Calculated properties

1. CePtIn4 [No. 63]: r2SCAN meta-GGA Fermi-level DOS including spin-orbit effects 0.36 per eV per atom
2. Co3NiPt12 [No. 123]: r2SCAN meta-GGA Fermi-level DOS including spin-orbit effects 1.00 per eV per atom, SOC-corrected cohesive energy 5.12 eV atom⁻¹
3. Nb14WIn [No. 123]: r2SCAN meta-GGA Fermi-level DOS including spin-orbit effects 1.12 per eV per atom
4. Zr2TaRu [No. 44]: r2SCAN meta-GGA Fermi-level DOS including spin-orbit effects 0.81 per eV per atom, SOC-corrected cohesive energy 6.46 eV atom⁻¹
5. Co2HfIn [No. 225]: r2SCAN meta-GGA Fermi-level DOS including spin-orbit effects 0.27 per eV per atom
6. Ni5Pt6As [No. 71]: r2SCAN meta-GGA Fermi-level DOS including spin-orbit effects 0.87 per eV per atom
7. CaIr2Zn4 [No. 139]: r2SCAN meta-GGA Fermi-level DOS including spin-orbit effects 0.58 per eV per atom, SOC-corrected cohesive energy 3.30 eV atom⁻¹
8. Nb5Ir7 [No. 25]: r2SCAN meta-GGA Fermi-level DOS including spin-orbit effects 0.87 per eV per atom, SOC-corrected cohesive energy 6.90 eV atom⁻¹
9. Mg3PdPt2In3 [No. 189]: r2SCAN meta-GGA Fermi-level DOS including spin-orbit effects 0.32 per eV per atom
10. Zn2GaSn [No. 122]: r2SCAN meta-GGA Fermi-level DOS including spin-orbit effects 0.32 per eV per atom
11. Sc5Te3 [P63/mcm]: r2SCAN meta-GGA Fermi-level DOS including spin-orbit effects 0.56 per eV per atom
12. HfTi3In2C2 [No. 156]: r2SCAN meta-GGA Fermi-level DOS including spin-orbit effects 0.27 per eV per atom
13. Na4AgPu3S8 [No. 166]: r2SCAN meta-GGA Fermi-level DOS including spin-orbit effects 0.54 per eV per atom
14. BaIrSnGe [P4/nmm]: r2SCAN meta-GGA Fermi-level DOS including spin-orbit effects 0.36 per eV per atom
15. YPt2In [No. 11]: r2SCAN meta-GGA Fermi-level DOS including spin-orbit effects 0.45 per eV per atom
16. RbNp2S4 [No. 10]: r2SCAN+rVV10 Fermi-level DOS including spin-orbit effects 0.22 per eV per atom